Q: What does RPA@r2SCAN give for hafnium monosilicide in F-43m?
A: The energy relative to the Cmcm phase is 1333 meV per atom.

Q: What does HSE06 give for NbSi in Pnma (remark: doubtful: it includes the strain energy of another functional's geometry)?
A: The energy relative to the Cmcm phase is 16.65 meV per atom.

Task: estimate the HSE12s result for zirconium disilicide in I4/mmm (remark: doubtful: it includes the strain energy of another functional's geometry).
Answer: energy relative to the Cmcm phase 321.4 meV per atom

Q: What does HISS give for nickel monoboride in I41/amd (remark: doubtful: it includes the strain energy of another functional's geometry)?
A: The energy relative to the Cmcm phase is 37.50 meV per atom.

Task: estimate the HSE06+D3(BJ) result for magnesium metasilicate in Pmma (remark: doubtful: it includes the strain energy of another functional's geometry).
Answer: energy relative to the Cmcm phase -68.30 meV per atom

Q: What does RPA@r2SCAN give for zirconium monosilicide in Fm-3m?
A: The energy relative to the Cmcm phase is 274.7 meV per atom.